Simulation summary

At the MACE-MPA-0 (machine-learned potential) level, triclinic U2SiGeO7N in P1 (dopants on mutually distant sites) shows a pair interaction energy (negative = attractive) of 0.200 eV.

At the GFN1-xTB (tight binding) level, triclinic Co7AlSi8 in P1 (dopants on mutually distant sites) (remark: doubtful: it includes the strain energy of another functional's geometry) shows a pair interaction energy (negative = attractive) of 0.732 eV.

According to HSE06, monoclinic Ga3B15P16O2 in Cm (middle pair) (remark: doubtful: it includes the strain energy of another functional's geometry) has a pair interaction energy (negative = attractive) of -5.775 eV.

According to r2SCAN, monoclinic Gd6AsO8 in Cm (dopants on mutually distant sites) (remark: doubtful: the cells may differ in a second way, such as a distortion that only some of them made, so their differences needn't come from the stated change) has a pair interaction energy (negative = attractive) of -4.841 eV.

According to PBEsol, In2Al9GeAs2Sb10 in Pm (close pair) (remark: doubtful: the cell, or its vacuum, may be too small for this result) has a pair interaction energy (negative = attractive) of -0.049 eV.

At the HSE06 level, triclinic Y25Sb5Se18Cl2 in P1 (dopants on mutually distant sites) (remark: doubtful: it includes the strain energy of another functional's geometry) shows a pair interaction energy (negative = attractive) of -0.256 eV.

According to r2SCAN, triclinic Zn2Hg3Mg2SbTe6 in P1 (middle pair) (remark: doubtful: the cells may differ in a second way, such as a distortion that only some of them made, so their differences needn't come from the stated change) has a pair interaction energy (negative = attractive) of 0.187 eV.

According to r2SCAN, Bi6O3GeS5 in Cmme (middle pair) (remark: doubtful: it includes the strain energy of another functional's geometry) has a pair interaction energy (negative = attractive) of 0.166 eV.

According to sX-LDA, Ca4Ta4SO13 in P1 (close pair) (remark: doubtful: it includes the strain energy of another functional's geometry) has a pair interaction energy (negative = attractive) of -0.635 eV.

According to r2SCAN, monoclinic V4SO7 in Cm (dopants on mutually distant sites) (remark: doubtful) has a pair interaction energy (negative = attractive) of -0.504 eV.

At the PBEsol level, Ni8PtSi3 in P1 (close pair) (remark: doubtful: the cells may differ in a second way, such as a distortion that only some of them made, so their differences needn't come from the stated change) shows a pair interaction energy (negative = attractive) of -0.129 eV.

According to r2SCAN, Mg2Zn5FeSe4Te4 in Cm (close pair) (remark: doubtful: the cells may differ in a second way, such as a distortion that only some of them made, so their differences needn't come from the stated change) has a pair interaction energy (negative = attractive) of -0.393 eV.